Calculated properties

AsS₃Sb (space group Pnma), Bi_Sb center, on 1 of 8 sublattice sites by HSE06+D3(BJ) (remark: doubtful: it includes the strain energy of another functional's geometry) → substitution energy E_sub -0.34 eV
AlGaInSb₃ (space group P2), Si_In center, on 1 of 4 sublattice sites by MS1 (remark: doubtful: it includes the strain energy of another functional's geometry) → substitution energy E_sub 1.37 eV
fluorite-type In₂Pt, Mn_Pt center, on 1 of 8 sublattice sites by OFR2 → substitution energy E_sub 2.23 eV
Ge₁₁Sn (space group R3), In_Sn center, on 1 of 4 sublattice sites by PET-MAD-S 1.6 (machine-learned potential) → substitution energy E_sub 0.05 eV
HgTe₂Zn (space group P1), Bi_Zn center (site 1 of 3), on 1 of 6 sublattice sites by LDA (remark: doubtful: it includes the strain energy of another functional's geometry) → substitution energy E_sub 1.86 eV
Fe₂P₄Sr (space group I4/mmm), Se_P center, on 1 of 16 sublattice sites by PBEsol → substitution energy E_sub 0.87 eV
AlPd₂ (space group Pnma), Sb_Pd center (site 2 of 2), on 1 of 16 sublattice sites by vdW-DF2 (remark: doubtful: it includes the strain energy of another functional's geometry) → substitution energy E_sub 2.02 eV
GeS₂Sc₃ (space group P-3m1), Bi_Ge center, on 1 of 4 sublattice sites by r2SCAN → substitution energy E_sub 0.80 eV
GaRh₂Sc₄ (space group R-3m), Zn_Ga center, on 1 of 4 sublattice sites by PET-MAD-S 1.6 (machine-learned potential) → substitution energy E_sub 0.65 eV
alpha-O₅V₂ (space group Pmmn), As_O center (2-fold site), on 1 of 20 sublattice sites by r2SCAN → substitution energy E_sub 2.20 eV
SnGe (space group P-4m2), Sb substituting for Sn (site 1 of 2), 1 in 16 by MS-PBEl (remark: doubtful: it includes the strain energy of another functional's geometry) → substitution energy E_sub 0.22 eV
AgS₄YZr (space group Imma), Cl_S center (next to 1 Ag, 2 Y and 1 Zr), on 1 of 16 sublattice sites by PET-OMat-S (machine-learned potential) → substitution energy E_sub -0.71 eV
As₄GeSiZn₂ (space group I-42m), Al_Si center, on 1 of 4 sublattice sites by LDA (remark: doubtful: it includes the strain energy of another functional's geometry) → substitution energy E_sub -0.52 eV
beta1-Ni₃Si, Cr_Ni center, on 1 of 24 sublattice sites by MACE-MPA-0 (machine-learned potential) → substitution energy E_sub 0.84 eV
SC16 GaAs (space group Pa-3), Bi substituting for Ga, 1 in 16 by PET-OMAD-S+D3(BJ) (machine-learned potential) → substitution energy E_sub 1.00 eV
PtCu3 (space group Pm-3m), Be substituting for Cu, 1 in 24 by r2SCAN+SOC (remark: doubtful: it includes the strain energy of another functional's geometry) → substitution energy E_sub -0.65 eV
CGaMo₂ MAX phase (space group P6₃/mmc), Ru_Mo center, on 1 of 16 sublattice sites by LDA (remark: doubtful: it includes the strain energy of another functional's geometry) → substitution energy E_sub 0.86 eV
layered perovskite O₄RuSr₂, Y_Sr center, on 1 of 10 sublattice sites by r2SCAN → substitution energy E_sub -1.53 eV
Ta2Cr2O11 (space group R-3m), S substituting for O (site 3 of 3), 1 in 22 by HSE06 (remark: doubtful: it includes the strain energy of another functional's geometry) → substitution energy E_sub 2.33 eV
In₃La₉N₂ (space group P-3m1), C_N center, on 1 of 4 sublattice sites by SevenNet-0 (machine-learned potential) → substitution energy E_sub 2.65 eV
Sb₄Te₃ (space group R-3m), Ir_Sb center (3-fold site), on 1 of 16 sublattice sites by PBEsol → substitution energy E_sub 0.83 eV
V4Al5 (space group I4/mmm), W substituting for V, 1 in 12 by PET-OMat-S (machine-learned potential) → substitution energy E_sub 0.40 eV
CHf₂N (space group R3m), Si_C center, on 1 of 7 sublattice sites by PBEsol → substitution energy E_sub 1.95 eV
AuBiRb₂ (space group Cmcm), Mn_Au center, on 1 of 8 sublattice sites by PBEsol → substitution energy E_sub 1.80 eV
CaInNSr₂ (space group P4/mmm), Pb_Sr center, on 1 of 16 sublattice sites by HSE06 (remark: doubtful: it includes the strain energy of another functional's geometry) → substitution energy E_sub 0.97 eV
AuInPd₂ (space group P4/mmm), Ni_Au center, on 1 of 8 sublattice sites by r2SCAN → substitution energy E_sub 0.73 eV
α-Co (space group P6₃/mmc), Al_Co center, on 1 of 36 sublattice sites by PET-OMat-S (machine-learned potential) → substitution energy E_sub -0.82 eV
HgO₃Zn₂ (space group Fdd2), Cd_Zn center (site 1 of 3), on 1 of 8 sublattice sites by PBEsol → substitution energy E_sub 0.79 eV
Cs₂Cu₂Te₄Zr (space group C222), Lu_Zr center, on 1 of 4 sublattice sites by HSE06 (remark: doubtful: it includes the strain energy of another functional's geometry) → substitution energy E_sub 0.68 eV
Zr2Sn (space group P63/mmc), Mo substituting for Zr (11-fold site), 1 in 24 by r2SCAN+SOC (remark: doubtful: it includes the strain energy of another functional's geometry) → substitution energy E_sub 1.89 eV
D022 Al₃Ta, Nb_Al center (site 1 of 2), on 1 of 27 sublattice sites by PET-MAD-S 1.6 (machine-learned potential) → substitution energy E_sub 1.01 eV
Cu₇Sn (space group Fm-3m), Bi_Sn center, on 1 of 4 sublattice sites by PBEsol (remark: doubtful) → substitution energy E_sub 1.39 eV